First-principles data

At the r2SCAN+rVV10 level, antipolar orthorhombic (Pbca) ZrO$_{2}$ doped with 12.5 cat.% La, charge-compensated by oxygen vacancies on 3.12% of the O sites (in-plane lattice fixed to the polar phase's (111) plane at 0% biaxial strain, most stable orientation of this phase, one Zr$_{28}$La$_{4}$O$_{62}$ special quasirandom structure) (remark: not checked against measurements) shows a shortest pseudocubic lattice parameter of 5.140 Å, a middle pseudocubic lattice parameter of 5.181 Å and a longest cell edge in the pseudocubic setting of 5.263 Å.

At the HSE06 on r2SCAN geometries level, an In atom (bonded to 4 O; 2.63 Å from the defect) at interstitial H (charge -1; as a hydroxyl; nearest metals Zn at 2.4 Å, Zn at 2.4 Å, In at 2.6 Å, In at 2.7 Å and Zn at 2.7 Å) in amorphous In-Zn mixed oxide with a molar In-to-Zn ratio of 1:2 (remark: such values missed their lab check, which had only other elements; a learned potential made the glass; it may ionize in a larger cell; metals trap two of the electrons, and in HSE06 such forms are almost never as stable as charge +1; includes a lasting rearrangement of the glass) shows a ¹¹⁵In NMR quadrupolar coupling parameter C_Q of 301 MHz.

At the rev-vdW-DF2 level, an ordered monolayer of the phosphonic acid C18H39O3P (R-PO(OH)2 → RPO3H* + H*, R = octadecyl, H* on a surface anion) on bare RuO2(110) (2.55 molecules per nm², 1 per cell) (remark: this kind of calculation missed its lab check; r2SCAN+rVV10's magnetism here may be an artefact; without spin, though the layer may be magnetic) shows a SAM thickness (uncoated surface's top atom to molecules' top atom, H atoms excluded) of 12.5 Å.

At the r2SCAN+rVV10 level, Ba-doped polar orthorhombic ZrO$_{2}$ (Pca2₁) with Ba on 6.25% of cation sites and charge-compensating vacancies on 3.12% of O sites (in-plane lattice fixed to the polar phase's (001) plane at -2% biaxial strain, most stable orientation of this phase, one Zr$_{30}$Ba$_{2}$O$_{62}$ special quasirandom structure) (remark: not checked against measurements) shows a shortest pseudocubic lattice parameter of 4.955 Å, a middle pseudocubic lattice parameter of 5.209 Å and a longest cell edge in the pseudocubic setting of 5.336 Å.

According to r²SCAN, an O atom (bonded to 1 In and 2 Ga; 2.94 Å from the defect) at an O vacancy holding one H (charge -1; as H on metal; the missing O was bonded to 1 In and 2 Ga; nearest metals Ga at 1.6 Å, In at 1.7 Å, Ga at 2.2 Å, Ga at 3.3 Å and In at 3.4 Å) in amorphous In-Ga mixed oxide with a molar In-to-Ga ratio of 1:5 (remark: not checked against measurements; a learned potential made the glass; metals trap two of the electrons, and in HSE06 such forms are almost never as stable as charge +1; includes a lasting rearrangement of the glass; without the cell's charged background, about 0.2 eV higher per unit of positive charge; with the core hole its sign may differ) has an initial-state O 1s core-level binding energy shift relative to the O average in the defect-free film of 0.23 eV and an initial-state O 1s core-level binding energy shift relative to the same atom in the defect-free structure of -0.06 eV.

At the r2SCAN+rVV10 level, one gold atom adsorbed on a 1T-phase ZrS$_{2}$ monolayer (remark: this method missed its lab check on metal adatoms; may depend on the cell and k-mesh) shows an energy of adsorption from the free atom (negative for stable adsorption) of -1.698 eV.

At the rev-vdW-DF2 on r2SCAN+rVV10 geometries level, one N$_{2}$ molecule on free-standing monolayer H-phase MoS$_{2}$ with a seven-atom vacancy of one Mo and its six S neighbours (chemisorbed) (remark: one such state, which may not be the lowest) shows a μ$_{anti}$,max (PAW sphere) of 0.35 μ_B and a largest absolute atomic moment inside the PAW augmentation sphere of 0.36 μ_B.

At the RPBE//rev-vdW-DF2 level, Co(CH$_{2}$CHCH$_{2}$)(CO)$_{3}$(g) + 3 O$_{3}$(g) → Co(s) + 6 CO$_{2}$(g) + (5/2) H$_{2}$(g) (remark: this method missed its lab check, putting depositions too far uphill) shows an electronic reaction energy ΔE$_{r}$ of -23.20 eV, a reaction free energy at 200 °C with each gas at 1 bar of -25.90 eV, a reaction free energy at 300 °C with each gas at 1 bar of -26.40 eV and a reaction free energy at 400 °C with each gas at 1 bar of -26.91 eV.

At the r2SCAN-D4/SMD//B3LYP-D4 with 12 explicit outer waters level, the aqueous half-reaction [WOF5(OH)]²⁻ + e⁻ ⇌ [WOF5(OH)]³⁻ (remark: the method's mean absolute error on like measurements is 0.30 V) shows a standard reduction potential vs. SHE of -1.42 V.

According to r2SCAN+rVV10//rev-vdW-DF2, the reaction Ir(MeCp)(cod)* → Ir(cyclo[C(CH2)CHCHCHCH])(cod)* + H* on Ir(111) precovered with 5.6 NH per nm² (1.61 nm² cell, cod: 1,5-cyclooctadiene) (remark: the same calculation in rev-vdW-DF2 missed its lab check on clean surfaces' barriers; the layer has a lower arrangement that the search missed; the barrier may be too high, as the path starts above the reactants' lowest state; the search may have missed a lower arrangement of the layer) has an energy barrier for the surface reaction from the adsorbed initial state of 1.12 eV.

According to PBE0-D3(BJ)//ωB97X-D3(BJ), the gas-phase dissociation ScH(NEtMe)2 → ScH(NEtMe) + NEtMe (remark: not checked against measurements) has a bond dissociation energy (BDE) at 0 K of 3.67 eV.

According to r2SCAN+rVV10 on rescaled r2SCAN geometries, migration of the fluorine interstitial in titanium carbide (TiC) in Fm$\bar{3}$m, No. 225 (in its equilibrium configuration F kicks out a host C atom and occupies its site) (remark: not checked against measurements; a lower path may have been missed) has a migration energy for three-dimensional diffusion excluding zero-point energy of 4.68 eV and a ZPE-corrected 3D migration barrier (ZPE from r2SCAN) of 4.69 eV.

According to optB86b-vdW on r2SCAN geometries, vacancy-assisted lanthanum migration in Ni$_{2}$Al$_{3}$ in P$\bar{3}$m1, No. 164 (substitutional on the Ni site, paired with V_Ni) (remark: the same calculation in r2SCAN missed its lab check; an upper bound) has an activation energy for diffusion with a frozen-in vacancy concentration of 1.87 eV.

According to ωB97M-V//ωB97X-D3(BJ), the reactant-side complex (gas-phase protolysis, Hf(NH$_{2}$)$_{2}$I$_{2}$ + NH$_{3}$ → Hf(NH$_{2}$)$_{3}$I + HI) (spin singlet) (remark: not checked against measurements) has an enthalpy change from the free reactants at 298 K of -87.2 kJ mol⁻¹.

According to r2SCAN+rVV10, a 4-atom Mg cluster on α-cristobalite SiO2(101) with 4.9 single silanols per nm² (lowest form found, unreacted with the surface) (remark: this method missed its lab check) has a binding energy per atom relative to isolated adatoms (positive = bound) of 0.49 eV, an E$_{form}$ per atom (vs. bulk metal) of 1.14 eV, an energy released per atom on forming the adsorbed cluster from free gas-phase atoms (positive if exothermic) of 0.68 eV and a fragmentation energy, N → 2 + 2 atoms, both fragments adsorbed of 1.55 eV.

At the HSE06 level, titanium replacing hafnium complexed with the hydrogen interstitial in zircon-type hafnium silicate (charge 0, spin 1/2, about C1 symmetry, nucleus: Ti with 8 O at 2.03 to 2.33 Å, part of the defect and with the most spin) shows an integrated spin magnetization in the atom's Voronoi volume of 0.917 electrons, a site-projected net spin of s character (PAW sphere) of 0.005 electrons, a net p-electron spin within the atom's projector augmented-wave sphere of 0.005 electrons and a d contribution to the site's PAW-sphere spin magnetisation of 0.894 electrons.

According to PBEsol on HSE06 geometries, an O vacancy (charge +2; 2.3 Å into the amorphous SiO2 from the interface at the C face (000-1) of 4H-SiC; nearest its centre are Si at 2.0 Å, O at 2.0 Å and O at 2.3 Å) in a stack of nitrided 4H-SiC/SiO$_{2}$ stack with (0001) and (000-1) interfaces (remark: atoms' shifts narrowly missed their lab check; one small model of the interface) has a defect-induced initial-state O 1s core-level shift for one atom 3.5 Å from the defect center of 1.00 eV, a defect-induced initial-state Si 2p core-level shift for one atom 3.5 Å from the defect center of 1.17 eV, a defect-induced initial-state N 1s core-level shift for one atom 3.7 Å from the defect center of 0.62 eV, a defect-induced initial-state Si 2p core-level shift for one atom 3.8 Å from the defect center of 0.71 eV and a defect-induced initial-state O 1s core-level shift for one atom 4.0 Å from the defect center of 1.06 eV.

According to r2SCAN+rVV10, the etch step (*Si)2SiI2 + I2(g) → (*Si)SiI3 + *SiI (I2 breaking the Si-Si back bond; once the site has reacted with 1 HI) on Si(111), with one H on each top Si atom (1.15 nm² cell) (remark: other bonds change too; the saddle covers only part of the step) has a change in zero-point energy from the adsorbed reactant to the transition state of -0.03 eV and a vibrational zero-point correction to the saddle-point energy relative to the infinitely separated reactants of -0.02 eV.

At the r2SCAN molecular dynamics level, the recoil ejection of Cl from the surface of initially bare TiN(100), then modified (N replaced by 3 Cl: 2.8 per nm²) (kick along the outward normal to the Cl atom, which has 3 Cl-Ti bonds to the surface and lies 1.02 Å below the highest atom, 0.71 nm² cell at 0 K) (remark: not checked against measurements; the fragment may still share charge with the slab where its flight was stopped) shows a recoil energy at the ejection threshold of 5.09 eV and a minimum recoil energy for ejection over the removal energy at frozen geometry of 1.05.

According to LAK on r2SCAN geometries, an O atom (bonded to 1 In, 1 Ga and 1 Zn; to 2 In, 1 Ga and 1 Zn without the defect; 3.61 Å from the defect) at interstitial H (charge -1; as a hydroxyl; nearest metals In at 2.6 Å, Ga at 2.8 Å, In at 2.9 Å, Ga at 3.0 Å and In at 3.1 Å) in amorphous 2:3:1 indium-gallium-zinc oxide (remark: such values missed their lab check; a learned potential made the glass; metals trap two of the electrons, and in HSE06 such forms are almost never as stable as charge +1; includes a lasting rearrangement of the glass) has a ¹⁷O quadrupolar coupling constant C_Q of 4.17 MHz.

According to ωB97M-V//ωB97X-D3(BJ), the gas-phase dissociation NMe2⁺ (rearranged) → NMe + CH3⁺ (parent molecule: dimethylaminyl radical) (remark: not checked against measurements) has an energy change on dissociation at 0 K of 7.06 eV.

According to HSE06 on r2SCAN+rVV10 geometries, a free-standing Hf$_{0.5}$Zr$_{0.5}$O$_{2}$ slab (parent phase: non-polar orthorhombic Pbcn, orientation: (010), cation layers: 6) (indices based on a 4.9 × 5.7 × 5.2 Å unit cell, layered Hf/Zr ordering, 2 adsorbed H$_{2}$O per face, 26 Å² surface cell) (remark: not checked against measurements; the bare film is only metastable; it may have no barrier to the lower form; sensitive to the arrangement of H; only metastable) has an ionisation energy change ΔIE from the bare film (bulk band-edge reference, two-face average) of -1.27 eV.

According to rev-vdW-DF2, RhCl(CO)$_{2}$ adsorbed on the CH$_{3}$-precovered (5.9 nm⁻²), Al/Rh-terminated RhAl(110) surface (slab cell with a surface area of 1.01 nm²) (remark: it may split as it lands) has a Rh–Cl bond length in the adsorbate of 2.42 Å.

At the PBE0-D3(BJ) on r2SCAN+rVV10 geometries level, the reaction Hf-O + NH3 → Hf-NH2 + H-O of one molecule with one Hf-O bond in amorphous La2Hf2O7 (at one typical bond) (remark: barely checked against measurements; a learned potential made the glass; probably about 0.2 eV too low, to judge by coupled cluster on molecules; the search is unsure in glasses with a metal; the attacked bond doesn't fully break) shows a saddle-point energy (isolated molecule + pristine glass taken as zero) of 2.15 eV.

According to HSE06 on r2SCAN geometries, an O atom (neighbours Ga at 1.88 Å (which has 3 O), In at 2.10 Å (5 O), In at 2.14 Å (5 O); 2.59 Å from the defect) at an O vacancy with one H 2.7 Å away (charge -1; as H on metal; the missing O was bonded to 3 In; the metals nearest to the vacant site are Ga at 1.6 Å, In at 2.1 Å, In at 2.1 Å, In at 2.2 Å and In at 3.9 Å) in amorphous In-Ga-Zn oxide (In:Ga:Zn = 10:1:1) (remark: such values missed their lab check; a learned potential made the glass; it may ionize in a larger cell; metals trap two of the electrons, and in HSE06 such forms are almost never as stable as charge +1) has a ¹⁷O quadrupolar coupling constant C_Q of 4.89 MHz and a quadrupolar asymmetry parameter η$_{Q}$ of 0.80.

At the optB88-vdW on rev-vdW-DF2 geometries level, an ordered monolayer of the sulfonic acid C4H10O3S (R-SO3H → RSO3* + H*, R = butyl, H* on a surface anion) on bare AlN(10-10) (4.32 molecules per nm², 2 per cell) (remark: not checked against measurements) shows a per-molecule reaction energy ΔE$_{r}$ (from the uncoated surface and gaseous reactant, ΔE$_{r}$ < 0 favorable) of -4.89 eV.

At the r2SCAN+rVV10 level, a free-standing (111) film of 5 cation layers cut from cubic (fluorite, Fm-3m) CeO2 (with 3 HF taken up on each face per 51 Å² cell) (remark: not checked against measurements) shows an average bond length of 4-fold coordinated surface O of 2.36 Å, an average q$_{Bader}$ of surface O bound to 4 cations of -1.19 e, a mean d(M–OH) for surface OH bonded to 3 cations of 2.45 Å, an average Bader charge on surface OH groups coordinated to 3 metal atoms of -0.62 e, a mean d(M–H$_{2}$O) for surface H$_{2}$O bonded to 1 cation of 2.54 Å and a mean QTAIM charge of surface H$_{2}$O with 1 nearest-neighbour cation of 0.05 e.

At the r²SCAN level, Ni interstitial in a-As$_{2}$Se$_{3}$ (q = 0, mean over supercells) (remark: a learned potential made the glass; the guest binds to a flaw of the glass in some cells) shows a QTAIM charge of Ni at the start of migration of 0.25 e, a net spin moment at the initial site of the migration path of 0.0 μ_B, a NN distance of Ni (initial state, IS, of the migration path) of 2.26 Å and an elastic strain energy of the glass network at the start of migration of 1.01 eV.

According to GGA-PBEsol, the band of the bend of CH bonded to two C and two Mo (mixed with the C-C stretch of CH bonded to two C and Mo; C-C stretch of CH bonded to two C and two Mo; the 2nd highest in wavenumber of 7 such; one mode per cell) at the reacting site after the step RuCp2 → Ru(C5H5)* + C5H5* on pristine Mo(110) (1.1 nm² per periodic cell) (remark: not checked against measurements; the product may have lower forms) has an absolute IR intensity A per cell (E-field perpendicular to the surface) of 0.0 km/mol.

At the HSE06 on r2SCAN+rVV10 geometries level, polar orthorhombic (Pca21) HfO2 with Sc on 12.5% of the cation sites and compensating vacancies on 3.12% of the O sites ((001) film at 0% biaxial strain, one quasi-random Hf28Sc4O62 cell) (remark: not checked against measurements) shows a calculated band gap (counting any defect levels) of 5.44 eV.

According to r2SCAN+rVV10, Si-Ce co-doped m-Hf$_{0.5}$Zr$_{0.5}$O$_{2}$ (P21/c), 6.25 cat% Si and 6.25 cat% Ce (σ = 0, single SQS configuration, Hf$_{14}$Zr$_{14}$Si$_{2}$Ce$_{2}$O$_{64}$) (remark: the monoclinic phase is strongly distorted) has a mean static dielectric constant at fixed strain of 19.1, a lowest principal clamped static permittivity ε^S of 16.5, an intermediate principal component of the static permittivity tensor (clamped) of 19.0 and a greatest principal value of the static relative permittivity tensor at zero strain change of 21.8.

According to RPBE on rescaled r2SCAN geometries, a suspended (11$\bar{2}$0)-oriented film, 0.68 nm in thickness, of ruthenium (Ru) in P6$_{3}$/mmc, No. 194 (5 layers of atoms, upper face decorated with ordered nitrogen adatoms (5 nm⁻²), J ∥ [1$\bar{1}$00], T = 300 K) (remark: not checked against measurements; functionals differ widely on its moments) has a ballistic conductance per unit width at E − E$_{F}$ = -0.2 eV of 6.31 G₀/nm, a ballistic conductance per unit width at E − E$_{F}$ = -0.1 eV of 6.08 G₀/nm, a ballistic conductance per unit width at E − E$_{F}$ = +0.1 eV of 6.30 G₀/nm and a ballistic conductance per unit width at E − E$_{F}$ = +0.2 eV of 6.49 G₀/nm.